{"compound": "Zr8C2N", "space_group": "C2/m, #12", "method": "DFT-r2SCAN", "formation energy [eV atom⁻¹]": -0.7}
{"compound": "SrV3O8", "space_group": "C2/m", "method": "DFT-HSE06", "remark": "the magnetic order is undecided", "net magnetic moment μ [μB/atom]": 0.1}
{"compound": "thortveitite (scandium pyrosilicate)", "space_group": "C2/m, #12", "expt.": "density 3.3 g/cm³ (thortveitite)", "method": "DFT-r2SCAN", "density ρ [g cm⁻³]": 3.39, "atomization energy per atom [eV atom⁻¹]": 6.83}
{"compound": "MgSnF6", "space_group": "R-3", "method": "DFT-HSE06", "calculated band gap [eV]": 7.8}
{"compound": "ZrSnO3", "space_group": "R-3", "system": "interstitial Co", "method": "r2SCAN+rVV10, against HSE06's band edges", "depth of the donor charge transition level from the CBM [eV]": 1.03, "acceptor CTL w.r.t. VBM [eV]": 1.94, "energy separation between the deepest defect level and the nearest band edge [eV]": 1.03}
{"compound": "YSbSe3", "space_group": "R3m, #160", "method": "r2SCAN+rVV10", "density ρ [g cm⁻³]": 5.37, "signed distance to the hull of all other phases (positive above) [meV/atom]": 52, "atomization energy per atom [eV atom⁻¹]": 4.23}
{"compound": "monoclinic titanium(IV) bromide", "method": "r2SCAN+rVV10", "calculated band gap [eV]": 2.9}
{"compound": "ZrTa2N(110)", "space_group": "P4/nmm, #129", "method": "DFT-r2SCAN", "specific surface energy [J m⁻²]": 2.2}